Computed values

formula  space group  functional  magnetic moment [Bohr magnetons per atom]
BaGaBi2  I4/mmm  r²SCAN  0.00